First-principles data

Compound & Symmetry & Case & Functional & Formation energy ΔE$_{f}$ with the Fermi level at the center of the bandgap [eV] \\
\hline
ordered BeTe$_{0.75}$Se$_{0.25}$ & P-4m2 & $\mathrm{Li_{Be}}$, site 2g at 0 0.5 0.61, in the growth that favours it most & r²SCAN with HSE06 band edges & -0.07 \\